We ran DFT (r2SCAN) on chromium iron boride (Cr2FeB2) (space group Immm) and found that its electric field gradient Vzz at Cr is 0.20 ×10²¹ V/m², its EFG asymmetry (Cr) is 0.35, its Cr quadrupolar coupling magnitude is 0.716 MHz, its frequency of the uppermost Cr NQR line is 0.365 MHz, its electric field gradient Vzz at Fe is -0.78 ×10²¹ V/m² and its EFG asymmetry (Fe) is 0.29.